Computed values

At the DFT (r2SCAN) level, Mg3PtAl3Si2 (P-62m) shows an e-ph resistivity at 300 K (I ∥ ab) of 13.57 μΩ cm, a phonon-limited electrical resistivity ρc at 300 K of 9.281 μΩ cm, a dimensionless electron–phonon coupling λel-ph of 0.213 and a mean free path of electrons at 300 K of 19.44 nm.

At the DFT (r2SCAN) level, AgAl4 (R-3m) shows an e-ph resistivity at 300 K (I ∥ ab) of 4.788 μΩ cm, a phonon-limited electrical resistivity ρc at 300 K of 5.214 μΩ cm, a dimensionless electron–phonon coupling λel-ph of 0.367 and a mean free path of electrons at 300 K of 18.68 nm.

According to DFT (r2SCAN), ordered ScSe0.5S0.5 (P63/mmc) has an e-ph resistivity at 300 K (I ∥ ab) of 33.76 μΩ cm, a phonon-limited electrical resistivity ρc at 300 K of 97.03 μΩ cm, a dimensionless electron–phonon coupling λel-ph of 0.215 and a mean free path of electrons at 300 K of 7.732 nm.

At the DFT (r2SCAN) level, Co2GaGe2 (P-3m1) shows an e-ph resistivity at 300 K (I ∥ ab) of 10.24 μΩ cm, a phonon-limited electrical resistivity ρc at 300 K of 20.18 μΩ cm, a dimensionless electron–phonon coupling λel-ph of 0.178 and a mean free path of electrons at 300 K of 14.56 nm.

According to DFT (PBEsol), WB4 (P63/mmc) has an e-ph resistivity at 300 K (I ∥ ab) of 29.22 μΩ cm, a phonon-limited electrical resistivity ρc at 300 K of 5.392 μΩ cm, a dimensionless electron–phonon coupling λel-ph of 0.201 and a mean free path of electrons at 300 K of 26.92 nm.

According to DFT (r2SCAN), TaGeSb (P4/nmm) has an e-ph resistivity at 300 K (I ∥ ab) of 40.01 μΩ cm, a phonon-limited electrical resistivity ρc at 300 K of 74.28 μΩ cm, a dimensionless electron–phonon coupling λel-ph of 0.265 and a mean free path of electrons at 300 K of 7.994 nm.

According to DFT (PBEsol), SrMgAl4 (P6/mmm) (on the lattice of SrMgGa4) has an e-ph resistivity at 300 K (I ∥ ab) of 12.14 μΩ cm, a phonon-limited electrical resistivity ρc at 300 K of 28.03 μΩ cm, a dimensionless electron–phonon coupling λel-ph of 0.547 and a mean free path of electrons at 300 K of 7.928 nm.

According to DFT (PBEsol), LaScPS (R3m) (on the lattice of LaYPS) has an e-ph resistivity at 300 K (I ∥ ab) of 22.63 μΩ cm, a phonon-limited electrical resistivity ρc at 300 K of 21.35 μΩ cm, a dimensionless electron–phonon coupling λel-ph of 0.300 and a mean free path of electrons at 300 K of 8.083 nm.

According to DFT (PBEsol), Zr2CN (I41/amd) has an e-ph resistivity at 300 K (I ∥ ab) of 11.22 μΩ cm, a phonon-limited electrical resistivity ρc at 300 K of 17.50 μΩ cm, a dimensionless electron–phonon coupling λel-ph of 0.407 and a mean free path of electrons at 300 K of 9.770 nm.

At the DFT (r2SCAN) level, NbPdGa (P-6m2) shows an e-ph resistivity at 300 K (I ∥ ab) of 123.7 μΩ cm, a phonon-limited electrical resistivity ρc at 300 K of 62.77 μΩ cm, a dimensionless electron–phonon coupling λel-ph of 0.637 and a mean free path of electrons at 300 K of 2.248 nm.

According to DFT (r2SCAN), V2PdN (R3m) has an e-ph resistivity at 300 K (I ∥ ab) of 23.51 μΩ cm, a phonon-limited electrical resistivity ρc at 300 K of 44.56 μΩ cm, a dimensionless electron–phonon coupling λel-ph of 0.372 and a mean free path of electrons at 300 K of 4.853 nm.

According to DFT (PBEsol), YTiSi (P4/nmm) has an e-ph resistivity at 300 K (I ∥ ab) of 51.61 μΩ cm, a phonon-limited electrical resistivity ρc at 300 K of 120.7 μΩ cm, a dimensionless electron–phonon coupling λel-ph of 0.376 and a mean free path of electrons at 300 K of 3.112 nm.

According to DFT (PBEsol), HfPtPdZn (I-4m2) (remark: doubtful) has an e-ph resistivity at 300 K (I ∥ ab) of 31.62 μΩ cm, a phonon-limited electrical resistivity ρc at 300 K of 159.5 μΩ cm, a dimensionless electron–phonon coupling λel-ph of 0.167 and a mean free path of electrons at 300 K of 14.95 nm.

According to DFT (r2SCAN), Ta2Ge (I4/mmm) has an e-ph resistivity at 300 K (I ∥ ab) of 21.21 μΩ cm, a phonon-limited electrical resistivity ρc at 300 K of 14.53 μΩ cm, a dimensionless electron–phonon coupling λel-ph of 0.359 and a mean free path of electrons at 300 K of 7.846 nm. Experiment gives Ta2Ge (phase not stated) a resistivity of 330 μΩ cm (298 K).

At the DFT (PBEsol) level, Hf2VNbN4 (P3m1) (at the lattice parameters of Hf2TaNbN4) shows an e-ph resistivity at 300 K (I ∥ ab) of 66.91 μΩ cm, a phonon-limited electrical resistivity ρc at 300 K of 62.79 μΩ cm, a dimensionless electron–phonon coupling λel-ph of 0.484 and a mean free path of electrons at 300 K of 2.989 nm.

At the DFT (r2SCAN) level, Mg6IrPd2 (P-3m1) shows an e-ph resistivity at 300 K (I ∥ ab) of 8.930 μΩ cm, a phonon-limited electrical resistivity ρc at 300 K of 10.43 μΩ cm, a dimensionless electron–phonon coupling λel-ph of 0.241 and a mean free path of electrons at 300 K of 17.60 nm.

At the DFT (r2SCAN) level, LaPt2Al2 (I4/mmm) shows an e-ph resistivity at 300 K (I ∥ ab) of 17.85 μΩ cm, a phonon-limited electrical resistivity ρc at 300 K of 46.75 μΩ cm, a dimensionless electron–phonon coupling λel-ph of 0.675 and a mean free path of electrons at 300 K of 4.888 nm.

According to DFT (r2SCAN), La2PSe (P4/mmm) (on the lattice of La2AsSe) has an e-ph resistivity at 300 K (I ∥ ab) of 21.67 μΩ cm, a phonon-limited electrical resistivity ρc at 300 K of 21.65 μΩ cm, a dimensionless electron–phonon coupling λel-ph of 0.262 and a mean free path of electrons at 300 K of 9.642 nm.

At the DFT (r2SCAN) level, V2CuC (R-3m) shows an e-ph resistivity at 300 K (I ∥ ab) of 41.50 μΩ cm, a phonon-limited electrical resistivity ρc at 300 K of 44.77 μΩ cm, a dimensionless electron–phonon coupling λel-ph of 0.673 and a mean free path of electrons at 300 K of 2.486 nm.

According to DFT (r2SCAN), RuNi2AgAl4 (P4/mmm) has an e-ph resistivity at 300 K (I ∥ ab) of 14.79 μΩ cm, a phonon-limited electrical resistivity ρc at 300 K of 17.19 μΩ cm, a dimensionless electron–phonon coupling λel-ph of 0.401 and a mean free path of electrons at 300 K of 9.777 nm.

At the DFT (PBEsol) level, PdB3 (P-6m2) shows an e-ph resistivity at 300 K (I ∥ ab) of 34.75 μΩ cm, a phonon-limited electrical resistivity ρc at 300 K of 8.453 μΩ cm, a dimensionless electron–phonon coupling λel-ph of 0.691 and a mean free path of electrons at 300 K of 5.578 nm.

According to DFT (r2SCAN), YTiAl (P4/nmm) has an e-ph resistivity at 300 K (I ∥ ab) of 88.51 μΩ cm, a phonon-limited electrical resistivity ρc at 300 K of 96.86 μΩ cm, a dimensionless electron–phonon coupling λel-ph of 0.469 and a mean free path of electrons at 300 K of 2.410 nm.

At the DFT (r2SCAN) level, Ba2SrCaAg (P4/mmm) shows an e-ph resistivity at 300 K (I ∥ ab) of 41.99 μΩ cm, a phonon-limited electrical resistivity ρc at 300 K of 50.12 μΩ cm, a dimensionless electron–phonon coupling λel-ph of 0.200 and a mean free path of electrons at 300 K of 9.802 nm.

At the DFT (r2SCAN) level, TiVNi (I4mm) (at the lattice parameters of TiNbNi) shows an e-ph resistivity at 300 K (I ∥ ab) of 66.03 μΩ cm, a phonon-limited electrical resistivity ρc at 300 K of 80.90 μΩ cm, a dimensionless electron–phonon coupling λel-ph of 0.575 and a mean free path of electrons at 300 K of 2.613 nm.

According to DFT (r2SCAN), BaYAu2 (P4/mmm) (at the lattice parameters of BaCaAu2) has an e-ph resistivity at 300 K (I ∥ ab) of 29.86 μΩ cm, a phonon-limited electrical resistivity ρc at 300 K of 29.82 μΩ cm, a dimensionless electron–phonon coupling λel-ph of 0.521 and a mean free path of electrons at 300 K of 4.855 nm.

At the DFT (r2SCAN) level, trigonal BaSi2 ((0001) plane strained biaxially by -1.5%) shows an e-ph resistivity at 300 K (I ∥ ab) of 27.41 μΩ cm, a phonon-limited electrical resistivity ρc at 300 K of 43.34 μΩ cm, a dimensionless electron–phonon coupling λel-ph of 0.329 and a mean free path of electrons at 300 K of 9.559 nm.

At the DFT (r2SCAN) level, BaLiCuSi (R3m) shows an e-ph resistivity at 300 K (I ∥ ab) of 29.27 μΩ cm, a phonon-limited electrical resistivity ρc at 300 K of 91.65 μΩ cm, a dimensionless electron–phonon coupling λel-ph of 0.341 and a mean free path of electrons at 300 K of 7.664 nm.

At the DFT (PBEsol) level, CaHfNbIr2 (I-4m2) (at the lattice parameters of CaTiNbIr2) shows an e-ph resistivity at 300 K (I ∥ ab) of 25.11 μΩ cm, a phonon-limited electrical resistivity ρc at 300 K of 26.51 μΩ cm, a dimensionless electron–phonon coupling λel-ph of 0.292 and a mean free path of electrons at 300 K of 7.361 nm.

According to DFT (PBEsol), LaCd2 (P6/mmm) has an e-ph resistivity at 300 K (I ∥ ab) of 63.64 μΩ cm, a phonon-limited electrical resistivity ρc at 300 K of 28.67 μΩ cm, a dimensionless electron–phonon coupling λel-ph of 0.713 and a mean free path of electrons at 300 K of 3.174 nm.

According to DFT (PBEsol), Zr2Se (P4/nmm) has an e-ph resistivity at 300 K (I ∥ ab) of 65.40 μΩ cm, a phonon-limited electrical resistivity ρc at 300 K of 183.8 μΩ cm, a dimensionless electron–phonon coupling λel-ph of 1.508 and a mean free path of electrons at 300 K of 2.937 nm.

At the DFT (PBEsol) level, RuPt (P-6m2) shows an e-ph resistivity at 300 K (I ∥ ab) of 19.17 μΩ cm, a phonon-limited electrical resistivity ρc at 300 K of 17.82 μΩ cm, a dimensionless electron–phonon coupling λel-ph of 0.652 and a mean free path of electrons at 300 K of 3.203 nm.

At the DFT (r2SCAN) level, TaTiSi (I4/mmm) (at the lattice parameters of ZrTiSi) shows an e-ph resistivity at 300 K (I ∥ ab) of 31.15 μΩ cm, a phonon-limited electrical resistivity ρc at 300 K of 79.43 μΩ cm, a dimensionless electron–phonon coupling λel-ph of 0.538 and a mean free path of electrons at 300 K of 4.127 nm.